Simulation summary

Q: What does HSE give for Si on N's site next to interstitial H in β-Si3N4 [P63/m] (charge -1, spin 1/2, on the N site with 3 Si at a mean 1.74 Å, about C1 symmetry, nucleus: Si with 3 N at 1.71 to 1.79 Å and 1 Si at 2.14 Å, 2.14 Å from the atom with the most spin) (remark: this charge is never the stable one)?
A: The Voronoi spin population of the atom is 0.031 electrons, the site-projected net spin of s character (PAW sphere) is -0.002 electrons and the integrated d spin density inside the atomic PAW sphere is 0.006 electrons.

Q: What does r2SCAN on HSE06 geometries give for substitutional zinc on the silicon site in 4H-SiC (4H polytype, charge -1, spin 1/2, on the hexagonal site of Si, about Cs symmetry, nucleus: C with 4 Si at 1.88 to 1.90 Å, 5.99 Å from the atom with the most spin, mean of 2 alike)?
A: The Voronoi spin population of the atom is 0.025 electrons.

Task: estimate the DD-PBE0 on HSE06 geometries result for Ga on Si's site next to interstitial Fe in diamond cubic Si [Fd-3m] (charge 0, spin 3/2, about C3v symmetry, nucleus: Si with 3 Si at 2.35 to 2.39 Å, 1 Ga at 2.44 Å and 1 Fe at 2.69 Å, 2.69 Å from the atom with the most spin, mean of 3 alike).
Answer: Voronoi spin population of the atom 0.031 electrons

Q: What does DD-PBE0 on HSE06 geometries give for a complex of substitutional arsenic on the silicon site and an oxygen interstitial in α-quartz SiO2 [P3221, no. 154] (charge 0, spin 1/2, about C1 symmetry, nucleus: Si with 4 O at 1.61 Å, 3.25 Å from the atom with the most spin)?
A: The Voronoi spin population of the atom is 0.000 electrons.

Q: What does PBEsol on HSE06 geometries give for substitutional molybdenum on the hafnium site in monoclinic HfO2 (charge 0, spin 1, about C1 symmetry, nucleus: Hf with 7 O at 2.05 to 2.25 Å, 3.42 Å from the atom with the most spin)?
A: The Voronoi spin population of the atom is 0.006 electrons.